Computed values

In₆Ir in P4/mmm, tetragonal, biaxially strained by +3% in the (110) plane by PET-MAD-S 1.6 (machine-learned potential) => average volume per atom 24.4 A^3/atom
half-Heusler CoMnTe, +3% axial strain along [111] at fixed cross-section by PET-OMat-S (machine-learned potential) => lowest zone-center optical phonon frequency (negative if imaginary) 162.6 1/cm
LuNbO₄ (lutetium niobate) in P4/nbm, tetragonal by r²SCAN => average volume per atom 11.7 A^3/atom
ilmenite nickel titanate in R3̄, rhombohedral, +4.5% axial strain along [11̄00] at fixed cross-section by HSE (remark: not the ground state) => mean nearest-neighbor separation 1.910 Å, shortest Ni–neighbor distance in the first coordination shell 2.065 Å, longest center-to-vertex distance in the Ni coordination polyhedron 2.163 Å
NaGaSi in P63/mmc by r²SCAN => calculated energy band gap 0.44 eV
AuF₂Na in P2₁/m, monoclinic by HSE => calculated energy band gap 0.00 eV
Ag2ZnPbS4 in I-4 by ωB97X => calculated energy band gap 5.37 eV
H₆Li₂MgZn in R3, rhombohedral by MACE-MPA-0 (machine-learned potential) (remark: doubtful: the cell and its end members may not have kept one structure) => energy relative to the composition-weighted average of LiMgH₃ and LiZnH₃ in their R3c forms 30.17 meV/atom
Hg2CdZnTe4 in I-4 by DD-RSH-CAM => calculated minimum direct energy gap 0.887 eV
FeRh₄RuTi₆ in I4/mmm, tetragonal by SevenNet-l3i5 (machine-learned potential) (remark: doubtful: it relaxed to a cell whose proportions differ from the given one's by over 8%) => average volume per atom 14.7 A^3/atom
Ca₂SSe₂Sn in Imm2, orthorhombic, biaxially strained by +2.25% in the (001) plane by LDA => average volume per atom 25.1 A^3/atom
F₃GeLi in R3m, rhombohedral by MS2 (remark: doubtful: it includes the strain energy of another functional's geometry) => formation energy per atom -2.34 eV per atom